Relaxed structures from a DFT study of these cases:
- solid Li(C12H25Si2)(tmeda) (C12H25Si2 has SMILES C[Si](C)(C)C1=C[C-]([Si](C)(C)C)CCC1); molecular crystal, an ordered model of a disordered crystal
- gaseous Li(C12H25Si2)(tmeda) (C12H25Si2 has SMILES C[Si](C)(C)C1=C[C-]([Si](C)(C)C)CCC1); an ordered model of a disordered crystal

They can include metastable forms, forms that only their symmetry keeps from distorting, and reference structures, such as a clean host or a free molecule. Many lattices were held, and may come from another functional.

The crystal (LiSi2C18H41N2), relaxed in rev-vdW-DF2 with the lattice free:
{"group": "Pna2_1", "cell": {"a": 18.534, "b": 8.523, "c": 14.477}, "sites": [["C", "4a", 0.0076, 0.6146, 0.9575], ["C", "4a", 0.0526, 0.9887, 0.5483], ["C", "4a", 0.0609, 0.8861, 0.7487], ["C", "4a", 0.0684, 0.91, 0.1831], ["C", "4a", 0.0729, 0.4053, 0.0297], ["C", "4a", 0.0833, 0.2273, 0.7073], ["C", "4a", 0.0958, 0.437, 0.2387], ["C", "4a", 0.0985, 0.8804, 0.2801], ["C", "4a", 0.119, 0.9414, 0.113], ["C", "4a", 0.1307, 0.5706, 0.9148], ["C", "4a", 0.1385, 0.3615, 0.0869], ["C", "4a", 0.1722, 0.6198, 0.5602], ["C", "4a", 0.1737, 0.9531, 0.2917], ["C", "4a", 0.1929, 0.3017, 0.475], ["C", "4a", 0.1944, 0.9226, 0.1191], ["C", "4a", 0.2026, 0.0684, 0.925], ["C", "4a", 0.2221, 0.4471, 0.2029], ["C", "4a", 0.2252, 0.895, 0.216], ["H", "4a", 0.0115, 0.7312, 0.9255], ["H", "4a", 0.0131, 0.4689, 0.4047], ["H", "4a", 0.0237, 0.4001, 0.0724], ["H", "4a", 0.0258, 0.8772, 0.5304], ["H", "4a", 0.0313, 0.3804, 0.5147], ["H", "4a", 0.0335, 0.7743, 0.7331], ["H", "4a", 0.0374, 0.076, 0.4958], ["H", "4a", 0.0408, 0.4652, 0.215], ["H", "4a", 0.0505, 0.9151, 0.8218], ["H", "4a", 0.0618, 0.9286, 0.3334], ["H", "4a", 0.0654, 0.3182, 0.9732], ["H", "4a", 0.0676, 0.2594, 0.7786], ["H", "4a", 0.0731, 0.3306, 0.6632], ["H", "4a", 0.097, 0.975, 0.045], ["H", "4a", 0.0973, 0.312, 0.2603], ["H", "4a", 0.1023, 0.7534, 0.2971], ["H", "4a", 0.1076, 0.511, 0.299], ["H", "4a", 0.1112, 0.9688, 0.5417], ["H", "4a", 0.1135, 0.4937, 0.8569], ["H", "4a", 0.1195, 0.8668, 0.7411], ["H", "4a", 0.1339, 0.2384, 0.1113], ["H", "4a", 0.1352, 0.6916, 0.889], ["H", "4a", 0.1356, 0.6461, 0.5019], ["H", "4a", 0.1389, 0.5732, 0.6172], ["H", "4a", 0.1419, 0.2054, 0.7079], ["H", "4a", 0.1517, 0.3375, 0.4242], ["H", "4a", 0.1581, 0.1423, 0.9503], ["H", "4a", 0.1649, 0.2384, 0.5309], ["H", "4a", 0.1689, 0.0822, 0.2869], ["H", "4a", 0.1787, 0.9805, 0.8783], ["H", "4a", 0.1844, 0.5322, 0.9379], ["H", "4a", 0.1876, 0.3672, 0.0439], ["H", "4a", 0.1951, 0.732, 0.584], ["H", "4a", 0.1956, 0.9266, 0.361], ["H", "4a", 0.222, 0.4547, 0.7236], ["H", "4a", 0.229, 0.2175, 0.4404], ["H", "4a", 0.2299, 0.5225, 0.2634], ["H", "4a", 0.2316, 0.3234, 0.224], ["H", "4a", 0.2373, 0.7695, 0.2293], ["H", "4a", 0.2377, 0.9794, 0.6501], ["H", "4a", 0.2381, 0.1447, 0.8833], ["Li", "4a", 0.1227, 0.6915, 0.1072], ["N", "4a", 0.0786, 0.5657, 0.9917], ["N", "4a", 0.1491, 0.4698, 0.1657], ["Si", "4a", 0.0286, 0.0502, 0.67], ["Si", "4a", 0.2448, 0.4754, 0.5233]]}

A free molecule (18 C, 41 H, 1 Li, 2 N and 2 Si atoms), relaxed in rev-vdW-DF2:
64
pbc="F F F"
H -1.946 2.28 2.725
H -0.918 0.995 3.408
H -2.483 0.866 0.772
H -2.866 -0.008 2.238
H 0.492 2.705 2.289
H -0.438 2.55 0.813
H -0.054 3.474 -0.994
H -0.261 3.689 -2.764
H 0.984 2.571 -2.111
H -2.344 2.906 -0.699
H -3.083 1.577 -1.633
H -2.671 3.123 -2.449
H -0.631 -2.563 -1.743
H -0.498 -2.364 -3.525
H -1.717 -1.444 -2.583
H 1.666 -2.049 -1.413
H 1.926 -1.852 -3.178
H 2.357 -0.529 -2.039
H -1.051 1.869 -4.095
H -1.93 0.545 -3.302
H 0.192 -0.224 -4.411
H 1.131 0.854 -3.358
H -3.635 -3.818 0.567
H -2.954 -2.782 -0.712
H -3.978 -2.075 0.556
H -2.649 -3.87 3.332
H -3.015 -2.145 3.554
H -1.388 -2.757 3.926
H -0.733 -4.788 1.123
H 0.514 -3.685 1.744
H 0.077 -3.654 0.023
H 4.381 2.44 -0.002
H 2.766 3.182 -0.077
H 3.141 1.764 -1.086
H 4.353 2.053 2.923
H 2.998 1.274 3.781
H 2.789 2.883 3.055
H 4.721 -0.38 1.154
H 3.399 -1.237 1.98
H 3.4 -1.096 0.207
H 0.998 -1.317 1.102
C -1.27 1.447 2.464
C -2.01 0.376 1.652
C -0.056 1.963 1.678
C -0.033 2.955 -1.962
C -2.35 2.396 -1.673
C -0.692 -1.839 -2.565
C 1.631 -1.329 -2.243
C -1.01 1.149 -3.248
C 0.211 0.25 -3.405
C -3.195 -2.828 0.362
C -2.235 -2.853 3.228
C -0.331 -3.765 1.04
C 3.304 2.219 -0.094
C 3.262 1.898 2.912
C 3.634 -0.562 1.141
C 0.308 -0.471 1.242
C -1.068 -0.772 1.262
C 0.876 0.819 1.262
N -1.012 1.856 -1.953
N 0.28 -0.762 -2.337
Si -1.677 -2.499 1.45
Si 2.7 1.075 1.3
Li -0.307 0.313 -0.609
